Within LAK on r²SCAN geometries, a Ga atom (bonded to 5 O; 2.35 Å from the defect) at interstitial H (charge -1; as a hydroxyl; nearest metals Zn at 2.1 Å, Zn at 2.3 Å, Ga at 2.3 Å, In at 2.7 Å and In at 3.0 Å) in amorphous phase of In-Ga-Zn-O with 2:1:1 cation stoichiometry (remark: such values missed their lab check; a learned potential made the glass; it may ionize in a larger cell; metals trap two of the electrons, and in HSE06 such forms are almost never as stable as charge +1; the sign means little, as η is near 1) is found to have a ⁷¹Ga quadrupolar coupling constant C_Q of -10.6 MHz.
The adsorbed product of the step SiMe3* → SiMe2* + Me* (earlier: SiMe3(NMe2) dissociates at its bond to NMe2) on clean Ir(111) (adsorbate coverage of 0.98 per nm²) was studied in r²SCAN on r²SCAN+rVV10 geometries (remark: the product may have lower forms), where its adsorbate-modified work function equals 4.20 eV.